Calculated properties

rhombohedral PbBrI in R-3m, No. 166 (at 3 GPa) was studied in HISS, where its calculated smallest direct gap equals 2.765 eV.

orthorhombic Pb3SiO8 in Cmmm, No. 65 was studied in PBEsol, where its bulk elastic modulus equals 156 GPa.

Within r²SCAN-L, Mg2AuIn in Fm-3m is found to have a V/N of 19.8 Å³/atom.

Within HSE06, Ti2CSi in P63/mmc (+0.5% biaxial strain in the (0001) plane) is found to have an E_strained − E_unstrained of 0.759 meV atom⁻¹ and an avg. in-plane stress (+ = tension) of 1.867 GPa.

Within r²SCAN+D4, orthorhombic Ga3AlPAs3 in Pmm2, No. 25 is found to have a V/N of 21.9 Å³/atom.

Within HSE06, orthorhombic lithium rhodium fluoride LiRhF4 in Cmmm, No. 65 (uniaxially strained by +2.4% along [010], zero transverse strain) is found to have a lowest zone-centre optic mode frequency (negative when imaginary) of 71.23 cm-1.

tetragonal La3AuIn2 intermetallic in P4/mmm, No. 123 was studied in LDA, where its DOS within ~0.2 eV of E_F equals 0.970 states/eV per atom.

Within PBEsol, orthorhombic BaZnGa intermetallic in Imm2, No. 44 is found to have a resistivity ρ at 300 K of 106.5 uOhm cm.